DFT results

Q: What does r²SCAN give for Si₃GeSn₂ (P3m1)?
A: The lowest optical phonon frequency at Γ (imaginary shown as negative) is 54.13 cm^-1.

Task: estimate the HSE06 result for Mg2MoPt3 (P4/mmm).
Answer: lowest optical phonon frequency at Γ (imaginary shown as negative) 57.93 cm^-1